{"formula": "gas-phase ion-pair formation e⁻ + WF5(OtBu) → WF5⁻ + OtBu⁺ (rearranged) + e⁻", "xc": "r2SCAN-D4//ωB97X-D3(BJ)", "remark": "not checked against measurements", "0 K thermochemical threshold energy [eV]": 8.09}